Calculated properties

Compound	Space group	Theory	Result
RaBi₂Nb₂O₉	Fmm2	r2SCAN	principal EFG component V_zz at the Ra site -2.95 ×10²¹ V/m²; EFG asymmetry parameter η at the Ra site 0.74; principal EFG component V_zz at the Bi site -56.1 ×10²¹ V/m²; EFG asymmetry parameter η at the Bi site 0.42; Bi quadrupolar coupling constant C_Q (absolute value) 573 MHz; highest Bi NQR frequency 94.1 MHz
Bi2InS4Cl	C2/m	r²SCAN+rVV10	K_0 49 GPa
CaPd3Au2	P6/mmm	r2SCAN	shortest Pd–Pd distance 2.70 Å; minimum Pd–Au interatomic distance 2.74 Å; minimum Ca–Au interatomic distance 3.11 Å
Mn₂Ga₂S₅	P3̄m1	r²SCAN+rVV10	B/G 1.85; longitudinal sound velocity v_L 4.61 km/s; shear sound velocity 2.58 km/s; average sound velocity 2.88 km/s; Debye temperature θ_D 317 K; minimum lattice thermal conductivity 0.74 W/(m·K)